a learned potential predicts that amorphous Sb24Se57Te19 has a density of 5.215 g/cm³ and a number density of 31.89 atoms/nm³.
r2SCAN gives amorphous Co53Ga19Ni18B10 (remark: a learned potential made the glass) a density of 8.490 g/cm³, a mean coordination of 12.1, a mean bond length of 2.487 Å and a formation energy of -0.0221 eV/atom.
r²SCAN+rVV10 predicts that amorphous germanium-antimony-sulfur (29 at.% Ge, 11 at.% Sb and 60 at.% S) (remark: a learned potential made the glass) has a density of 3.295 g/cm³, a Young's modulus of 21.8 GPa, a mean coordination of 2.66, a mean bond length of 2.318 Å and a formation energy of -0.239 eV/atom.
r2SCAN gives amorphous iron-niobium-boron (66 at.% Fe, 12 at.% Nb and 22 at.% B) (remark: a learned potential made the glass) a density of 7.492 g/cm³, a mean coordination of 12.0, a mean bond length of 2.516 Å and a formation energy of 0.00573 eV/atom.
a learned potential gives amorphous germanium-antimony-tellurium-selenium (18 at.% Ge, 9 at.% Sb, 59.9 at.% Te and 13.1 at.% Se) a density of 5.307 g/cm³, a number density of 28.84 atoms/nm³ and a mean coordination of 2.641.
r²SCAN+rVV10 gives amorphous Ga40In31Hf29 oxide (remark: a learned potential made the glass) a density of 7.038 g/cm³, a Young's modulus of 117 GPa, a mean coordination of the cations of 5.39, a mean bond length of 2.046 Å and a formation energy of -2.48 eV/atom.
r²SCAN+rVV10 gives amorphous Si18.4Al8.7Ti7.7O65.2 (remark: a learned potential made the glass) a density of 2.764 g/cm³, a Young's modulus of 83.7 GPa, a mean coordination of the cations of 4.29, a mean bond length of 1.727 Å and a formation energy of -3.06 eV/atom.
r²SCAN+rVV10 gives amorphous In21.2Ga7.2Zn6Sn5.6O59.9 (remark: a learned potential made the glass) a density of 6.492 g/cm³, a Young's modulus of 119 GPa, a mean coordination of the cations of 5.31, a mean bond length of 2.087 Å and a formation energy of -1.80 eV/atom.